## Fe₂CuAl₃ (P4/mmm, no. 123)
MACE-MPA-0 (machine-learned potential) results
lowest optical-branch frequency at the BZ center (negative for an imaginary mode): 132.6 1/cm

## Ru₈GeSi₇ (P4/mmm, no. 123), neutral silicon vacancy (site 3 of 5), 32-atom cell, from the pure elements
PBEsol results
formation enthalpy: 1.59 eV

## 2H-NbSe₂, zirconium on the niobium site, 1 in 8
optB88-vdW results
remark: doubtful: it includes the strain energy of another functional's geometry
substitution energy E_sub: -0.88 eV

## Cu10Sn3 (P63/m), Au substituting for Cu (site 2 of 4), 1 in 20
r2SCAN+rVV10 results
electronic density of states near the Fermi level (within about 0.4 eV): 0.218 states/eV per atom